Computed values

According to r²SCAN+rVV10, a Cl atom (bonded to 3 W of the surface; one of 2 alike) of reacted MoOCl4 (split into Cl2Mo (on W), O (on W) and 2 × Cl (on W)) on clean W(110) (areal coverage of 0.88 per square nanometer) (remark: other products may be lower) has a minimum adsorbate–substrate bond length d(Cl–W) of 2.47 angstrom, a maximum Cl–W bond distance to the substrate of 2.61 angstrom and a height relative to the topmost heavy atom of the surface before adsorption of 1.9 angstrom.